formula & space group & case & functional & remark & density of electronic states g(E) within roughly 0.2 eV on either side of the Fermi level [states/eV per atom] \\
\hline
Pt2Al3 & R-3m & - & r2SCAN & doubtful & 0.306 \\
HfV2N & P4/nmm & on the lattice of TiV2N & HSE06 & - & 0.626 \\
La$_3$P$_2$Te & Immm, No. 71 & - & AM05 & - & 0.324 \\
MgHfIr2 & Fm-3m & - & AM05 & - & 0.093 \\